Computed values

Crystal  Space group  Theory  Enthalpy of formation [eV atom⁻¹]
Al2B2N3Sb  Cm  LDA  -0.81